Calculated properties

Compound; Space group; Case; Functional; Remark; Result
the gas-phase dissociative ionization e⁻ + InCl(OH) → In(OH)⁺ + Cl + 2 e⁻; -; -; ωB97M-V//ωB97X-D3(BJ); not checked against measurements; thermochemical threshold energy at 0 K 11.11 eV
the aqueous oxidation of the Si-Ge bond of SiH2F-GeH3 (a cluster model of SiGe) by HO2⁻; -; 3 further explicit waters, etchant at 1 mol/L, multistep oxidation; ωB97M-V/SMD//B3LYP-D4; "this method missed its lab check; another path, with a much lower barrier, may be taken instead; ωB97M-V's barriers for Ge and SiGe are far above those from measured etch rates"; "Gibbs energy barrier at 25 °C (largest rise from the reactants or any minimum reached first) 36.3 kJ/mol; log10 of the Eyring rate per bond in s⁻¹ (25 °C, 1 mol/L of etchant) 6.4"
Hf5Si3; P63/mcm; -; optB88-vdW//rev-vdW-DF2; -; harmonic enthalpy of formation at 298 K -0.673 eV/atom
Al substituting for Sc at the Σ11 (113)[1-10] symmetric tilt grain boundary in L12 Al3Sc; -; areal solute density 0.9 atoms/nm²; PBEsol + Landauer transport; "the same calculation in r2SCAN missed its lab check on pure metals' clean boundaries; may not be converged"; "specific resistance added to the clean boundary's -0.18 fΩ m²; specific resistance 1.53 fΩ m²; mean electron reflection probability 46.8 %; Landauer conductance per area 0.3059 ×10¹⁵ S/m²"
a-SiO2 (4.1 OH/nm²); -; "band of the symmetric Si-Cl stretch of Cl bonded to Si (mixed with the motion of the slab's own bonds; skeletal bend at Si bonded to three Cl and O; one mode per cell) at the reacting site before the step O-H* + O-SiCl3* → (O)2SiCl2* + HCl (earlier: SiCl4 binds at O-H and loses Cl as HCl), 1.5 nm² supercell"; DFT-PBEsol; "such values missed their lab check in r2SCAN+rVV10; one small patch, and a learned potential made the glass; less sure, as it couples to atoms that were held"; harmonic wavenumber 448 cm-1
(110) surface of molybdenum with a 2×1 superstructure of oxygen in threefold hollows at half-monolayer coverage; -; "surface Mo atom (bonded to O and 10 Mo, and to O of the adsorbate; 1.1 Å below the adsorbate-free surface's top heavy atom; one of 3 alike) beside intact adsorbed RuO4, surface concentration Γ = 0.89 nm⁻²"; r2SCAN on r2SCAN+rVV10 geometries; "partly dissociated, with a bond stretched by over 18%; at best metastable, as a reacted form is lower; a bond of the surface opens"; "Bader charge of Mo (ground state) 0.58 e; Bader charge of Mo (with the core hole, counting its charge) 0.15 e; range of the initial-state Mo 3d5/2 shifts over the like atoms (highest less lowest) 0.14 eV"
gallium zinc oxide (amorphous, 1 Ga per 5 Zn); -; "O atom (bonded to 1 Ga and 3 Zn; 2.61 Å from the defect) at an O vacancy holding one H (charge +1; as H on metal; the missing O was bonded to 1 Ga and 3 Zn; nearest metals Zn at 1.5 Å, Zn at 2.1 Å, Zn at 2.1 Å, Ga at 2.4 Å and Zn at 3.4 Å)"; HSE06 on r2SCAN geometries; "such values missed their lab check; a learned potential made the glass"; quadrupole coupling C_Q of ¹⁷O -3.13 MHz
polar orthorhombic Hf0.5Zr0.5O2 whose cation sites are 3.12% Y and 3.12% Sc, with 1.56% of the O sites vacant to compensate; -; unstressed, disorder represented by a single Hf15Zr15YScO63 quasirandom cell; DFT (LDA); not checked against measurements; "Hill bulk modulus 227 GPa; Hill shear modulus 107 GPa"
bare α-Al2O3(0001); -; "F atom (in F4Mo; bonded to Mo, and to Al of the surface) of reacted MoF6 (split into F4Mo (on Al and O) and 2 × F (on Al)), coverage 0.73 per nm²"; r2SCAN on r2SCAN+rVV10 geometries; other products may be lower; "Bader charge of F (ground state) -0.77 e; Bader charge of F (with the core hole, counting its charge) -0.02 e; adsorbate's gain of Bader electrons with the core hole (which overstates the charge transfer) 0.27"
BN; F-43m; Sb on B's site; G0W0 from r2SCAN + r2SCAN relaxation energies; "an unsure finite-size correction; the host's gap may be too narrow; not converged with the cell's size; not checked against measurements"; transition level above valence band (+2/+1) 4.31 eV
isolated slab with 6 metal-atom layers built from bulk P21/c Hf0.5Zr0.5O2 in the (-111) orientation; -; bare, with alternating planes of hafnium and zirconium; r2SCAN+rVV10; not checked against measurements; "surface energy (mean of both faces) 1.43 J/m2; energy relative to the bulk monoclinic (P21/c) phase 326.7 meV per cation; magnitude of the difference between its faces' vacuum levels 0.01 eV"
bare W(110); -; "reaction Mo(MeCp)(CO)2(NO) → Mo(MeCp)(CO)(NO)* + CO* (Mo(MeCp)(CO)2(NO) = dicarbonyl(methylcyclopentadienyl)(nitrosyl)molybdenum) at a full inhibitor layer of butanethiol (bound by BuSH → C4H9* + S* + ½ H2; 2.7 per nm²), 1.48 nm² cell"; optB88-vdW//r2SCAN+rVV10; "not checked against measurements; the inhibitors move aside, over an unknown barrier; the top may be a constrained point on the way into the layer"; "transition-state energy (relative to the separated reactants) 0.18 eV; shift of the transition-state energy by the inhibitor (inhibited less uninhibited surface, each at its best site) 5.75 eV"
amorphous In-Zn oxide (In:Zn = 1:1); -; "In atom (neighbours O at 2.09, 2.15, 2.20, 2.28 and 2.35 Å; H at 1.97 Å; nearest metal In at 3.36 Å; 1.97 Å from the defect) at an O vacancy holding one H (charge +1; as H on metal; the missing O was bonded to 4 In; nearest metals In at 2.1 Å, In at 2.1 Å, In at 2.4 Å, In at 2.5 Å and In at 3.6 Å)"; r2SCAN ΔSCF; "not checked against measurements; a learned potential made the glass; without the cell's charged background, about 0.2 eV higher per unit of positive charge"; core-level In 3d binding-energy shift (relative to its element's mean in the defect-free film) -0.03 eV
gas-phase dissociation SiHMe2Cl⁺ → SiHMeCl + CH3⁺; -; -; ωB97M-V//ωB97X-D3(BJ); not checked against measurements; dissociation energy at 0 K 3.65 eV
H-terminated Si(111) (one H per top Si atom) with 7.8 H per nm² replaced by Cl; -; removal of one surface atom as SiCl2(g), surface unit cell of 1.15 nm²; r2SCAN+rVV10; "not checked against measurements; an upper bound"; removal energy (at the easiest site found, with any ligands taken from the surface) 5.92 eV
gaseous InMe3(C2H4); -; name: (ethylene)trimethylindium; ωB97M-V//ωB97X-D3(BJ); -; "C 2p share of the orbital emptied by vertical ionization 76 %; In 5p share of the orbital emptied by vertical ionization 11 %; H 1s share of the orbital emptied by vertical ionization 5 %; C 2s share of the orbital emptied by vertical ionization 4 %; root-mean-square radius of the orbital emptied by vertical ionization 2.0 Å"
amorphous In-Ga-Zn oxide (In:Ga:Zn = 1:1:2); -; O atom (bonded to 2 In and 1 Ga at 1.85 to 2.15 Å), defect-free, quenched sample 2; LAK on r2SCAN geometries; "such values missed their lab check; a learned potential made the glass"; quadrupole coupling C_Q of ¹⁷O 3.93 MHz
wurtzite OZn; -; As_Zn, charge +2, spin 1/2, about C3v symmetry, nucleus: Zn with 4 O at 1.93 to 2.09 Å, 3.33 Å from the atom with the most spin, mean of 6 alike; DFT-HSE06; "this charge is never the stable one; the isotropic part lacks core polarization"; "isotropic ⁶⁷Zn hyperfine coupling a 6.52 MHz; axial ⁶⁷Zn hyperfine coupling b (A∥ = a + 2b) 0.64 MHz"
[Fe(H3SiO4)2(H2O)4]+ in aqueous media; -; "octahedral, sextet, ligand bound by 2 O, protonated at O ×6; ligand, in any protonation state: silicate"; ωB97M-V/SMD//B3LYP-D4 with no outer waters; -; "HOMO energy -10.976 eV; LUMO energy (may be a diffuse state) -1.124 eV; continuum solvation energy -391.3 kJ/mol; dipole moment (about the center of mass) 17.43 D"
anatase TiO2; I41/amd; Pb on Ti's site; DFT-r2SCAN; this charge state isn't settled; "distance from the Pb atom to its nearest neighbour, O (charge +4) 2.04 Å; displacement of the Pb atom from the lattice site (charge +4) 0.17 Å; distance from the Pb atom to its nearest neighbour, O (charge +3) 2.06 Å; displacement of the Pb atom from the lattice site (charge +3) 0.04 Å; distance from the Pb atom to its nearest neighbour, O (charge +1) 2.07 Å; displacement of the Pb atom from the lattice site (charge +1) 0.03 Å"
ferroelectric orthorhombic HfO2; -; N_i; r2SCAN with HSE06 band edges; "a lower state may be missing; the host's gap may be too narrow"; "transition level above valence band (+1/0) 2.01 eV; transition level below conduction band (+1/0) 4.07 eV; transition level above valence band (0/-1) 2.65 eV; transition level below conduction band (0/-1) 3.43 eV; transition level above valence band (-1/-3) 3.38 eV; transition level below conduction band (-1/-3) 2.70 eV"
*SiCl3F → *SiCl2F + *Cl on t-MoSi2(112) (tetragonal phase, Si-terminated); -; -; optB88-vdW//rev-vdW-DF2; the same calculation in rev-vdW-DF2 missed its lab check; "activation barrier from the adsorbed reactant 0.59 eV; energy of the transition state relative to the gas-phase reactant 0.10 eV"
pseudomorphic Co overlayer on Cu(111); -; coverage of 1 monolayer; r2SCAN+rVV10; -; "work function 5.55 eV; shortest distance from the first layer to substrate Cu 2.52 Å; Bader charge per atom of the first layer 0.01 e; magnitude of the top layer's Hirshfeld spin moment per atom 1.80 μB; top layer's d-band centre relative to the Fermi level -1.52 eV"
Ir(C2H4)2* → Ir(C2H4)* + C2H4* on Ir(211); -; -; optB88-vdW//rev-vdW-DF2; this method puts whole depositions too far uphill; reaction energy (each species adsorbed separately) -0.78 eV